Simulation summary

| Crystal | Symmetry | Theory | Result |
|---|---|---|---|
| Sc2AlCrO6 | R3 | HSE06 | largest unsigned sphere-projected magnetic moment among chromium sites 2.43 μ_B |
| RbNiFeF$_6$ | P312 | HSE06 | largest unsigned sphere-projected magnetic moment among iron sites 4.13 μ_B; largest unsigned sphere-projected magnetic moment among nickel sites 1.76 μ_B |
| K$_2$TaI$_2$Br$_4$ | P$\bar{1}$ | HSE06 | largest unsigned sphere-projected magnetic moment among tantalum sites 0.60 μ_B |
| Sr$_2$NiRhO$_6$ | P2$_1$/c | HSE06 | largest unsigned sphere-projected magnetic moment among nickel sites 1.69 μ_B; largest unsigned sphere-projected magnetic moment among rhodium sites 1.34 μ_B; largest unsigned sphere-projected magnetic moment among oxygen sites 0.22 μ_B |
| MnPtCl6 | C2 | HSE06 | largest unsigned sphere-projected magnetic moment among manganese sites 4.48 μ_B |
| LiAc$_2$WO$_6$ | P2$_1$/c | HSE06 | largest unsigned sphere-projected magnetic moment among tungsten sites 0.40 μ_B |
| InMoOF$_2$ | P4/mmm | HSE06 | largest unsigned sphere-projected magnetic moment among molybdenum sites 1.59 μ_B |
| CsFeF$_4$ | Pmma | HSE06 | largest unsigned sphere-projected magnetic moment among iron sites 4.06 μ_B; largest unsigned sphere-projected magnetic moment among fluorine sites 0.12 μ_B |
| CuH$_2$C$_{10}$O$_4$F$_{12}$ | P$\bar{1}$ | HSE06 | largest unsigned sphere-projected magnetic moment among copper sites 0.74 μ_B |
| CeRb₆Cl₈ | Fm3̄m, no. 225 | HSE06 | largest unsigned sphere-projected magnetic moment among cerium sites 1.35 μ_B |
| Cs3K2YF9 | P-3m1 | HSE06 | largest unsigned sphere-projected magnetic moment among fluorine sites 0.34 μ_B |
| SrNi3(CO3)4 | R32 | HSE06 | largest unsigned sphere-projected magnetic moment among nickel sites 1.74 μ_B |